free-standing (111) slab of nonpolar orthorhombic (Pbcn) Hf0.5Zr0.5O2 with 4 cation layers, clean slab, Hf and Zr on alternating planes, indexed to a 4.9 × 5.7 × 5.2 Å bulk cell by LDA on r²SCAN+rVV10 geometries (remark: not checked against measurements) => E(parent bulk) − E(monoclinic P21/c bulk) 194.4 meV per cation
freestanding ZrO2 membrane with (111) faces and 5 cation layers, derived from the cubic Fm-3m polymorph, after adsorption of 4 H2O per 45 Å² on each of the two surfaces by PBEsol on r²SCAN+rVV10 geometries (remark: not checked against measurements) => E(parent bulk) − E(monoclinic P21/c bulk) 143.3 meV per cation
a free-standing (110) film of 8 cation layers cut from tetragonal (P42/nmc) HfO2, indexed on a 3.6 × 3.6 × 5.2 Å cell, with 2 × (O replaced by 2 F) on each face per 26 Å² cell by HSE06 on r²SCAN+rVV10 geometries (remark: not checked against measurements) => E(parent bulk) − E(monoclinic P21/c bulk) 154.7 meV per cation